First-principles data

compound & symmetry & case & functional & remark & result \\
\hline
TiNbO4 (titanium niobium oxide) & Pmn2_1, No. 31 & - & PBE & - & DOS near EF (about ±0.4 eV) 0.423 states/eV per atom \\
AgAu & P63/mmc & - & r2SCAN & - & DOS near EF (about ±0.4 eV) 0.266 states/eV per atom; highest zone-center phonon frequency of the computed cell 157.2 1/cm; ΔE_mix vs. P63/mmc Au and P63/mmc Ag -55.83 meV atom⁻¹ \\
ordered PdSi0.25Ge0.75 & Pm, No. 6 & - & r2SCAN & - & DOS near EF (about ±0.4 eV) 0.256 states/eV per atom \\
intermetallic La5Bi3 & P6_3/mcm, No. 193 & - & PBE+D3(BJ) & doubtful & DOS near EF (about ±0.4 eV) 0.919 states/eV per atom \\
intermetallic TaPt3 & Pmmn, No. 59 & zinc incorporated on the platinum sublattice (ZnPt) (site 2 of 2), doped with 4.17% zinc & r2SCAN & - & DOS near EF (about ±0.4 eV) 0.450 states/eV per atom \\
shandite-type Ni3Sn2S2 & - & lead incorporated on the tin sublattice (PbSn) (8-fold site), site fraction 1/8 & PBE & doubtful & DOS near EF (about ±0.4 eV) 0.474 states/eV per atom \\
HfWN2 (hafnium tungsten nitride) & P3, No. 143 & - & PBE & - & DOS near EF (about ±0.4 eV) 0.155 states/eV per atom \\
intermetallic RhCo & R-3m, No. 166 & - & RPBE & - & DOS near EF (about ±0.4 eV) 1.348 states/eV per atom; degree of spin polarisation around EF -35.24 %; highest spin moment of any atom 1.931 μB \\
Cd3S2Se & P-3m1, No. 164 & bismuth incorporated on the sulfur sublattice (BiS), doped with 25% bismuth & PBEsol & - & DOS near EF (about ±0.4 eV) 0.143 states/eV per atom \\
intermetallic TiW4Ru5 & P4/mmm, No. 123 & tantalum incorporated on the tungsten sublattice (TaW) (site 1 of 2), doped with 25% tantalum & MS2 & - & DOS near EF (about ±0.4 eV) 0.860 states/eV per atom \\
rock-salt HfN & Fm-3m & - & LDA & - & DOS near EF (about ±0.4 eV) 0.292 states/eV per atom \\
GaBSb2 & R3m, No. 160 & germanium incorporated on the gallium sublattice (GeGa), doped with 14.3% germanium & PBEsol & doubtful & DOS near EF (about ±0.4 eV) 0.169 states/eV per atom \\